With DFT (r2SCAN), we obtain for Ag₂Nb₂WO₈F₂ in Pc a net magnetization of 0.0 μ_B/atom.
Calculations on Li6CoAs8O24 in C2 with r2SCAN+U yield an average volume per atom of 12 Å^3/atom.
Calculations on the (001) surface of LiAl2SbTe2 in I-4m2 with r2SCAN+rVV10 yield an ionisation potential from a semi-local functional of 3.96 eV and a χ (semilocal DFT) of 2.25 eV.
With DFT (r2SCAN), we obtain for La₃Bi₅O₁₂ in C2/m an average volume per atom of 18 Å^3/atom.
With DFT (r2SCAN), we obtain for a (10-10) slab of ScTi₂GeN₂ in P6₃/mmc (slab: large) a r²SCAN ΔE_ads(H) of 0.09 eV.
Calculations on PdSiO₃ in Pmma with HSE06+D3 yield a net magnetization of 0.0 μ_B/atom.
With DFT (r2SCAN), we obtain for ZnAlON in Pmc2₁ a modulus of elasticity in shear of 79 GPa and a Young's modulus of 206 GPa.
With hybrid DFT (HSE06), we obtain for Ag4Hg3Sn2Se9 in P1 a calculated direct gap Eg^dir of 1.00 eV.
Calculations on Rb6Mg5Br2Cl14 in I4mm with DD-RSH-CAM with spin-orbit coupling yield a calculated band gap Eg of 7.0 eV.
Calculations on Ni₂P in P-62m with DFT (r2SCAN) yield a modulus of elasticity in shear of 42 GPa and a Young's modulus of 119 GPa.
Calculations on LuGa₃ in P6₃/mmc with BEEF-vdW yield a calculated band gap Eg of 0.0 eV. In experiments on LuGa3 (Pm-3m), the band gap is 0 eV (a metal, no gap).
Calculations on a (10-11) slab of CoNi₂ in R-3m with DFT (r2SCAN) yield a surface energy γ of 2.3 J/m2.
Calculations on Pt₂ZnO in Cmcm (nonmagnetic calculation) with DFT (r2SCAN) yield a theoretical density of 14.89 g/cm³, an energy of cohesion of 4.46 eV atom⁻¹ and a Fermi-level density of states of 0.522 per eV per atom.
With DFT (r2SCAN), we obtain for CaNiSi in Pnma a net magnetization of 0.0 μ_B/atom.
With r2SCAN+rVV10, we obtain for a (111) slab of La₃SnO in Pm-3m a vacuum work function of 3.3 eV.
With r2SCAN+DMFT at 600 K with a fixed double counting, we obtain for Ti₄Co₉Al₃ in Pm-3m (double counting: fixed, kelvin: 600) a magnetic-ion contribution to the states at the poorer edge of the DMFT gap (0 if there is no gap or a wide band sets it) of 0.00 %.
With r2SCAN+rVV10, we obtain for B₃ON₂F in P2₁2₁2₁ an E_f of -2.0 eV atom⁻¹.
Calculations on a (001) slab of CdF₂·2H₂O in C222₁ with r2SCAN+rVV10 yield a surface energy γ of 0.5 J/m2.
With DFT (r2SCAN), we obtain for AgCu3O4 in Pmmm a modulus of elasticity in shear of 19 GPa and a Young's modulus of 54 GPa.
With DFT (r2SCAN), we obtain for Fe2Sn in R-3m a net magnetization of 1.7 μ_B/atom.
With DFT (r2SCAN), we obtain for Al₂O₃ in R-3 a net magnetization of 0.0 μ_B/atom.
With DFT (r2SCAN), we obtain for a (01-12) slab of Y₂RuIr₃ in R-3m a surface energy γ of 2.1 J/m2.
Calculations on CsRbCa₂HfNb₂O₁₀ in P2₁ with DFT (r2SCAN) yield an average volume per atom of 15 Å^3/atom.
Calculations on BaPbTeSe in P4mm with r2SCAN+rVV10 yield a net magnetization of 0.0 μ_B/atom.